Calculated properties

With HSE06+D3, we obtain for Ga<sub>2</sub>AgSbTe<sub>2</sub> (Cmc2<sub>1</sub>) an E<sub>form</sub> of -0.25 eV/atom.